Crystal	Case	Method	Remark	Ionic polarization from formal charges [μC/cm²]
periodic (101) heterostructure of rutile-structured TiO2 and HfO2	1 and 1 cation planes in turn, stress-free, space group Pc, the ideal rutile cell's axes	DFT (LDA)	not checked against measurements; the cell is polar, so this may be a frozen ferroelectric's response; undoped rutile TiO2 comes out much too soft	13.0